crystal  space group  system  theory  result  lab value
ordered Rb1.5Na0.5Se  Ibam, No. 72  -  r²SCAN+rVV10  crystal density 3.39 g/cc; energy relative to competing phases 41 meV atom⁻¹; atomization energy per atom 2.75 eV atom⁻¹  -
Li4Al5O8  R3m  -  r2SCAN  crystal density 3.22 g/cc; energy relative to competing phases 70 meV atom⁻¹; atomization energy per atom 5.49 eV atom⁻¹; N(E_F) 0.05 per eV per atom  -
BeInAlTe4  I-4, No. 82  -  r2SCAN  crystal density 5.04 g/cc; energy relative to competing phases 0 meV atom⁻¹; atomization energy per atom 3.19 eV atom⁻¹  -
In2ZrF6  C2/c, No. 15  -  PBE  crystal density 3.38 g/cc; energy relative to competing phases -24 meV atom⁻¹; atomization energy per atom 4.83 eV atom⁻¹  -
ordered Sn0.25Si0.75S2  C2, No. 5  -  r²SCAN+rVV10  crystal density 2.74 g/cc; atomization energy per atom 4.21 eV atom⁻¹  -
LaRh3Ga2  P6/mmm, No. 191  -  r2SCAN  crystal density 9.29 g/cc; energy relative to competing phases -70 meV atom⁻¹; atomization energy per atom 5.19 eV atom⁻¹; N(E_F) 0.53 per eV per atom  -
Tl4SnS4  P-42_1c, No. 114  -  r2SCAN  crystal density 6.25 g/cc; energy relative to competing phases 22 meV atom⁻¹; atomization energy per atom 3.09 eV atom⁻¹  Tl4SnS4 (monoclinic): density 6.89 g/cm³
MnClF  Pmn2_1, No. 31  -  r2SCAN  crystal density 3.62 g/cc; energy relative to competing phases 53 meV atom⁻¹; atomization energy per atom 4.00 eV atom⁻¹  -
Cs2SrV4O12  P4/mmm, No. 123  -  r²SCAN+rVV10  crystal density 3.59 g/cc; energy relative to competing phases 8 meV atom⁻¹; atomization energy per atom 5.74 eV atom⁻¹  -
RbFeTe2O8  C2/m  -  r²SCAN+U  crystal density 4.32 g/cc; energy relative to competing phases 135 meV atom⁻¹  -
LaNi3Sn2  P6/mmm, No. 191  -  r2SCAN  crystal density 8.25 g/cc; energy relative to competing phases 190 meV atom⁻¹; atomization energy per atom 4.36 eV atom⁻¹; N(E_F) 0.78 per eV per atom  -
Ti4Ta3N7  R3, No. 146  -  r2SCAN  crystal density 9.85 g/cc; energy relative to competing phases 122 meV atom⁻¹; atomization energy per atom 7.01 eV atom⁻¹; N(E_F) 0.37 per eV per atom  -
Rb3AlC8Cl6  P1  -  r²SCAN+rVV10  crystal density 2.52 g/cc; energy relative to competing phases 24 meV atom⁻¹; atomization energy per atom 5.39 eV atom⁻¹; N(E_F) 0.00 per eV per atom  -
Th3Ge2Se2  Fdd2  -  r²SCAN+rVV10  crystal density 9.38 g/cc; atomization energy per atom 6.04 eV atom⁻¹; N(E_F) 0.062 per eV per atom  -
ZrGeTe3  Pnma, No. 62  -  r²SCAN+D4  crystal density 5.61 g/cc; energy relative to competing phases 49 meV atom⁻¹  -
chalcopyrite CuBSe2  I-42d  -  r2SCAN  crystal density 5.71 g/cc; energy relative to competing phases 42 meV atom⁻¹; atomization energy per atom 3.97 eV atom⁻¹  -
lead sulfide  P2_1/m, No. 11  -  r2SCAN  crystal density 3.51 g/cc; energy relative to competing phases 127 meV atom⁻¹; atomization energy per atom 3.42 eV atom⁻¹  PbS (Fm-3m): cohesive energy 137 kcal/mol, or 2.97 eV per atom; PbS (galena, Fm-3m): density 7.6 g/cm³
Gd4AsP2  C2/c, No. 15  -  r2SCAN  crystal density 6.78 g/cc; energy relative to competing phases 31 meV atom⁻¹; atomization energy per atom 5.17 eV atom⁻¹; N(E_F) 0.32 per eV per atom  -
TlReO4  I41/a  -  PBE  crystal density 6.33 g/cc; energy relative to competing phases -271 meV atom⁻¹; atomization energy per atom 5.32 eV atom⁻¹  TlReO4 (phase not stated): density 6.89 g/cm³
Mg2Mn2AsCl5  P-3m1, No. 164  -  r²SCAN+U+rVV10  crystal density 3.10 g/cc; energy relative to competing phases -19 meV atom⁻¹  -
ScBi  P63/mmc  no spin  r2SCAN  crystal density 7.62 g/cc; atomization energy per atom 4.01 eV atom⁻¹; N(E_F) 0.20 per eV per atom  -
LaMgPdHg  Cmc2_1, No. 36  -  PBE  crystal density 8.30 g/cc; energy relative to competing phases 22 meV atom⁻¹; atomization energy per atom 3.03 eV atom⁻¹; N(E_F) 0.47 per eV per atom  -
AlOsO4  Cmmm, No. 65  -  r2SCAN  crystal density 7.88 g/cc; atomization energy per atom 5.83 eV atom⁻¹; N(E_F) 0.08 per eV per atom  -
KCu4SnSe4  P4/mmm, No. 123  -  r2SCAN  crystal density 5.92 g/cc; energy relative to competing phases 85 meV atom⁻¹; atomization energy per atom 3.38 eV atom⁻¹; N(E_F) 0.49 per eV per atom  -
MgAl2Si2C4  P-3m1  -  r2SCAN  crystal density 3.11 g/cc; energy relative to competing phases 100 meV atom⁻¹; atomization energy per atom 5.55 eV atom⁻¹  -
TiVRuGa  F-43m  -  r2SCAN  crystal density 7.80 g/cc; energy relative to competing phases 66 meV atom⁻¹; atomization energy per atom 5.13 eV atom⁻¹; N(E_F) 0.71 per eV per atom  -
Na2CrO2F  P6_3mc, No. 186  -  PBE  crystal density 3.74 g/cc; energy relative to competing phases 48 meV atom⁻¹; atomization energy per atom 4.41 eV atom⁻¹  -
beta-BaZn2As2  -  -  r2SCAN  crystal density 6.02 g/cc; energy relative to competing phases 28 meV atom⁻¹; atomization energy per atom 2.96 eV atom⁻¹; N(E_F) 0.01 per eV per atom  -
Ba3FeN3  P6_3/m, No. 176  -  r2SCAN  crystal density 5.38 g/cc  -
Ba(OH)2·H2O  Pmc2_1, No. 26  -  PBE  crystal density 3.19 g/cc; energy relative to competing phases 57 meV atom⁻¹; atomization energy per atom 4.01 eV atom⁻¹  Ba(OH)2(H2O) (phase not stated): density 3.743 g/cm³ (298 K)
Mn3FeSiAs  Pmm2, No. 25  -  r2SCAN  crystal density 6.31 g/cc; energy relative to competing phases 57 meV atom⁻¹; atomization energy per atom 3.95 eV atom⁻¹; N(E_F) 0.44 per eV per atom  -
ZrIrSi  Pnma, No. 62  -  PBE  crystal density 10.63 g/cc; energy relative to competing phases -141 meV atom⁻¹; atomization energy per atom 7.16 eV atom⁻¹; N(E_F) 0.63 per eV per atom  -